Computed values

compound & space group & system & theory & remark & result \\
\hline
the aqueous cleavage of the Si-Si bond of SiH-Si across the dimer of a nine-atom cage cut from Si(100) and capped with H (a cluster model of silicon) by HF2⁻ & - & 3 further explicit waters, etchant at 1 mol/L, associative path & ωB97M-V/SMD//B3LYP-D4 & this method missed its lab check & electronic energy ΔE of the prereaction complex referenced to the free reactants -24.3 kJ/mol; E$_{el}$(TS1, Si-F formation) − E$_{el}$(separated reactants) 12.8 kJ/mol; electronic energy of the first intermediate (adduct) relative to the separated reactants 5.1 kJ/mol; electronic energy of the post-cleavage intermediate Int2 (new ligand on the central atom) relative to the separated-reactant asymptote 13.4 kJ/mol; third-step (H transfer) transition-state electronic energy relative to the reactants at infinite separation 33.6 kJ/mol; E$_{el}$(product complex) − E$_{el}$(separated reactants) -118.8 kJ/mol \\
the aqueous oxidation of the Si-Si bond of SiH2(OH)-Si(SiH3)3 (a cluster model of silicon) by HO2⁻ & - & 3 further explicit waters, etchant at 1 mol/L, multistep oxidation & LC-ωPBE-D3(BJ)/SMD//B3LYP-D4 & this method missed its lab check & activation free energy at 25 °C (largest rise from the reactants or any earlier minimum) 50.5 kJ/mol; per-bond log10 TST rate (rate in s⁻¹) for 1 M etchant at T = 25 °C 3.9 \\
m-ZrO$_2$ & - & $\mathrm{Va_{O}}$-$\mathrm{F_{O}}$ complex, charge -1, on the O site with 4 Zr at 2.15 to 2.27 Å and the O site with 3 Zr at 2.05 to 2.16 Å, atom: Zr with 5 O at 2.10 to 2.25 Å and 1 F at 2.23 Å, 2.0 Å from the defect & HSE06 ΔSCF on r2SCAN geometries & such values missed their lab check, which had only other elements & change in zirconium 3d binding energy from its perfect-crystal value -3.02 eV \\
one Mo atom on free-standing monolayer 1H-MoSe2 with one Mo vacancy & - & at its landing site & r2SCAN+rVV10 & - & q$_{Bader}$(Mo) 1.00 e; Hirshfeld-partitioned spin magnetization on Mo 2.36 μ_B; total magnetisation 0 μ_B; shortest Mo-Se distance 2.37 Å \\
CoSi$_2$(111) (bare, Si-Co-Si termination) & - & Cl atom (in Cl3Ge; bonded to Ge, and to Si of the surface) of reacted GeCl4 (split into Cl3Ge (on Co and Si) and Cl (on Co and Si)), at a coverage of 0.91/nm² & r2SCAN+rVV10 & other products may be lower & r(Cl-Ge) 2.61 Å; d(Cl–Si_surf) 2.22 Å; z − z(top heavy atom of the adsorbate-free surface) 2.1 Å \\
Si & - & $\mathrm{Zn_{Si}}$-$\mathrm{N_{Si}}$ complex, charge 0, spin 1/2, about Cs symmetry, nucleus: Zn with 3 Si at 2.39 to 2.48 Å and 1 N at 2.40 Å, part of the defect, 2.48 Å from the atom with the most spin & DD-PBE0 on HSE06 geometries & the isotropic part lacks core polarization & a$_{iso}$(⁶⁷Zn) -16.5 MHz; ⁶⁷Zn anisotropic hyperfine constant b (A∥ = a + 2b) 8.28 MHz \\
one N atom filling a monovacancy 0.7 Å beneath the Ru(10$\bar{1}$0) surface & - & off-site relaxation of N & BEEF-vdW on rescaled rev-vdW-DF2 geometries & the same calculation in rev-vdW-DF2 missed its lab check on pure metals; metastable, as the impurity lies lower away from the site & reaction energy of N-for-Ru substitution by NH$_3$ gas, with 3/2 H$_2$(g) and solid Ru as by-products 1.82 eV; solute segregation energy (zero at the corresponding site 4.6 Å deep, negative where this site is more stable) -2.30 eV \\
tetragonal (P42/nmc) ZrO2 with Ge on 3.12% of the cation sites and uncompensated vacancies on 1.56% of the O sites & - & stress-free, one quasi-random Zr31GeO63 cell & r2SCAN+rVV10 & not checked against measurements & mean optical dielectric constant 5.16 \\
wurtzite CdS & - & $\mathrm{O_{i}}$ defect, chemical potentials referenced to the elemental phases & rev-vdW-DF2 with HSE06 band edges & a lower state may be missing; not checked against measurements & defect formation energy at mid-gap 0.04 eV; stable charge state q at midgap E$_F$ 0.00 e \\
Al$_5$W & P6$_3$22, No. 182 & $\mathrm{Va_{W}}$ defect & PBEsol & the same calculation in r2SCAN missed its lab check on diffusion in compounds & E$_f$,eff (300 °C, stoichiometric composition) 2.10 eV \\
beta-Ga$_2$O$_3$ & - & $\mathrm{N_{i}}$ defect, lowest-energy configuration for each charge state & r2SCAN & not checked against measurements & (0/-) acceptor level above the valence band 1.85 eV; rate of change with pressure of E$_T$ − E$_V$ for the (0/-1) level -7 meV/GPa; pressure coefficient of the depth of the (0/-1) charge transition level below the conduction band edge 52 meV/GPa \\
amorphous SiO$_2$ with 4.1 OH/nm² & - & H2 adsorbed on a full inhibitor layer of (diethylamino)trimethylsilane (bound by SiMe3(NEt2) + H* → SiC3H9* + C4H11N; 2.8 per nm²), A = 1.45 nm² per cell & transition-state theory on optB88-vdW//r2SCAN+rVV10 & r2SCAN+rVV10 missed its lab check on layers' densities and losses; one patch of a glass that a learned potential made; the slab has a lower form & log10 of the first-order rate constant for molecular desorption in s⁻¹ at 150 °C 11.5; log10 of the first-order rate constant for molecular desorption in s⁻¹ at 250 °C 11.5; log10 of the first-order rate constant for molecular desorption in s⁻¹ at 350 °C 11.4; log10 of the first-order rate constant for molecular desorption in s⁻¹ at 450 °C 11.3 \\